CdNpO₄ (Cmmm, No. 65), temperature: 300 by Boltzmann equation in r2SCAN+U -> r2SCAN+U anisotropy ratio (max/min) of the lattice thermal conductivity at 300 K 2.3, mean relative phonon linewidth at 300 K (r2SCAN+U) 2.4 %, wave-like tunneling fraction of the lattice thermal conductivity at 300 K from the Boltzmann transport equation with r2SCAN+U 3.00 %
chromium tantalate (P2/c, No. 13) by Boltzmann equation in r2SCAN+U (remark: without scattering by spins) -> r2SCAN+U anisotropy ratio (max/min) of the lattice thermal conductivity at 300 K 1.6, lowest directional κ_L at 300 K (r²SCAN+U) 11.82 W/(m·K), orientation-averaged phonon thermal conductivity at T = 300 K from r²SCAN+U Boltzmann transport calculations 15.54 W/(m·K)
BaV4O9 (P2/c) by Boltzmann equation in r2SCAN+U (remark: without scattering by spins) -> r2SCAN+U anisotropy ratio (max/min) of the lattice thermal conductivity at 300 K 2.4, lowest directional κ_L at 300 K (r²SCAN+U) 1.86 W/(m·K), orientation-averaged phonon thermal conductivity at T = 300 K from r²SCAN+U Boltzmann transport calculations 3.58 W/(m·K)
Ba4Cu2Sc2O9 (Fmmm) by Boltzmann equation in r2SCAN+U (remark: without scattering by spins) -> r2SCAN+U anisotropy ratio (max/min) of the lattice thermal conductivity at 300 K 1.2, lowest directional κ_L at 300 K (r²SCAN+U) 2.84 W/(m·K), orientation-averaged phonon thermal conductivity at T = 300 K from r²SCAN+U Boltzmann transport calculations 3.24 W/(m·K)
KCoMn₂O₆ (C2/m, No. 12) by Boltzmann equation in r2SCAN+U (remark: without scattering by spins) -> r2SCAN+U anisotropy ratio (max/min) of the lattice thermal conductivity at 300 K 19.3, lowest directional κ_L at 300 K (r²SCAN+U) 1.71 W/(m·K), orientation-averaged phonon thermal conductivity at T = 300 K from r²SCAN+U Boltzmann transport calculations 21.97 W/(m·K)